Computed values

Al2GaN8Nb3 (space group No. 6)
functional: PBE0
remark: doubtful: it includes the strain energy of another functional's geometry
mixing enthalpy with respect to Pm Ga3Nb3N8 and Pm Al3Nb3N8: -0.856 meV atom⁻¹